| crystal | system | theory | d(Al–Ga) at the TS (bond formed) [Å] | d(Cl–N) at the TS (bond formed) [Å] | R(Al-Cl) in the transition-state geometry, bond broken [Å] | minimum possible magnitude of the imaginary frequency at the saddle point [cm^-1] |
|---|---|---|---|---|---|---|
| adsorbate-free GaN(10-10) | reaction AlCl3(g) → AlCl2* + Cl* (dissociative adsorption; AlCl2 goes to the Ga atom and Cl to the N atom) at two bonded surface atoms (bare Ga and bare N), surface supercell of 1.32 nm² | r2SCAN+rVV10 | 2.43 | 2.00 | 2.99 | 255 |